| Formula | Space group | System | Functional | Remark | Result |
|---|---|---|---|---|---|
| MoPt | No. 11 | - | r2SCAN | - | formation enthalpy -0.19 eV/atom |
| AlRu2B2 | P4/mbm | - | PBEsol | doubtful | ρ_ph(300 K) in the ab plane 222.9 uOhm cm; phonon-limited resistivity along the c axis at 300 K 72.53 uOhm cm; electron-phonon coupling constant λ 1.394; average distance an electron travels between collisions at 300 K 1.256 nm |
| CaGeN | No. 129 | +1% uniaxial strain along [001] | PBEsol | without LO-TO splitting | ω_max(Γ) 715 1/cm |
| MnNi2Al3 | P4/mmm | - | r2SCAN | doubtful | modulus of rigidity (Hill average) 72.53 GPa; E_Hill 183.5 GPa; single-crystal elastic constant C11 187.8 GPa; single-crystal elastic constant C12 84.95 GPa; single-crystal elastic constant C13 116.8 GPa; single-crystal elastic constant C33 158.0 GPa |
| La6InAgZn4 | No. 139 | on the lattice of Y6InAgZn4 | r2SCAN+SOC | - | density of states within about 0.4 eV of the Fermi energy 0.803 states/eV per atom |
| CaSiTeO6 | No. 188 | +3% uniaxial strain along [0001] | SevenNet-0 (machine-learned potential) | - | V/N 12.6 Å³/atom |
| CuGaSeTe | No. 24 | - | LDA | - | V/N 23.7 Å³/atom |
| ordered Ta0.5Nb0.5N | No. 36 | - | LDA | - | formation enthalpy -1.58 eV/atom |